First-principles data

Formula & Symmetry & measured & Method & Remark & Result \\
\hline
Ca$_2$TiWO$_6$ & P2$_1$/c & - & r2SCANh & - & calculated direct band gap 0.79 eV; density 5.90 g/cm3; decomposition energy (negative if stable) 94 meV per atom \\
Mg4TeSe3 & R3m & - & HSE06 & - & calculated direct band gap 2.43 eV \\
Sr$_3$Sc(BO$_3$)$_3$ & R-3 & - & HSE06 & - & calculated direct band gap 6.73 eV; calculated band gap including spin-orbit coupling 6.66 eV \\
PrAsO$_3$ & P2$_1$/m & - & r²SCAN & 4f levels left out & calculated direct band gap 3.19 eV \\
Fe$_2$O(PO$_4$) & C2/c & Fe2O(PO4) (Pnma): density 4.18 g/cm³ (single crystal, direct density measurement) & HSE06 & - & calculated direct band gap 0.95 eV; density 4.13 g/cm3; decomposition energy (negative if stable) -6 meV per atom \\
NdGaSi$_2$O$_7$ & P2$_1$/c & - & HSE06 & 4f levels left out & calculated direct band gap 6.40 eV \\
Rb4SrI6 & R-3c & - & HSE06 & - & calculated direct band gap 4.74 eV \\
Li$_2$MgGeTe$_4$ & I-4 & - & HSE06+D3 & - & calculated direct band gap 2.20 eV; calculated band gap including spin-orbit coupling 1.57 eV; density 4.43 g/cm3; decomposition energy (negative if stable) 68 meV per atom \\